First-principles data

formula; space group; system; functional; result
Nb6Hg2Ga2C3; P-3m1; -; r2SCAN+rVV10; volume 15.3 Å³ per atom
hexagonal Hf3Ta2W2B6C4; P-6m2; rich: C; DFT-r2SCAN; "γ (most stable face and termination, C-rich limit) 2.67 J/m2; work function Φ for the most stable facet and termination at the C-rich limit 6.18 eV"
orthorhombic CsRb2CaH5 (110); Immm; -; r2SCAN+rVV10; valence band maximum below the vacuum level 3.58 eV
orthorhombic (NH4)2C2O4·H2O; Pba2; -; r2SCAN+rVV10; "self-trapping energy E_ST of a hole 1.50 eV; depth of the in-gap state of the self-trapped hole 3.66 eV"